Calculated properties

Q: What does r2SCAN give for an In atom (bonded to 5 O; 3.89 Å from the defect) at an O vacancy holding one H (charge +1; as H on metal; the missing O was bonded to 1 Ga and 3 Zn; nearest metals Zn at 1.8 Å, Zn at 1.9 Å, Zn at 2.6 Å, Ga at 3.0 Å and In at 3.4 Å) in glassy InGaZnO₄ (remark: such values missed their lab check, which had only other elements; a learned potential made the glass)?
A: The ¹¹⁵In nuclear quadrupole coupling constant (C_Q) is 259 MHz and the EFG tensor asymmetry is 0.28.